Crystal & Space group & Functional & Result \\
\hline
Be$_{4}$KAs$_{3}$ & P4/mmm & PET-OMAD-S (machine-learned potential) & lowest optical phonon frequency at Γ (imaginary shown as negative) 82.07 cm⁻¹ \\
ZrCuF$_{6}$ & R$\bar{3}$ & r²SCAN+D3(BJ) & formation enthalpy -3.14 eV per atom \\